First-principles data

Formula; System; Functional; Remark; Result
GaN; defect pair of S at the N position and Li at the Ga position, charge 0, spin 1/2, about Cs symmetry, nucleus: Ga with 4 N at 1.92 to 1.97 Å, 1.97 Å from the atom with the most spin; DD-PBE0 on HSE06 geometries; -; "C_Q(⁶⁹Ga) 18.9 MHz; N↑ − N↓ in the atom's Voronoi cell -0.002 electrons"
fluorinated monoclinic HfO2(-111) at a coverage of 18.3 F nm⁻²; one impact of a neutral 50 eV Ne atom, incident along the surface normal, on a trajectory passing 1.14 Å from the F atom 1.0 Å above the top and 1.30 Å from the Hf atom 0.5 Å below the top, substrate at 0 K; RPBE on r2SCAN geometries; "not checked against measurements; one trajectory, not a mean"; lasting energy change of the relaxed slab holding the Ne and whatever left it, at rest, relative to the untouched slab and the free projectile 0.48 eV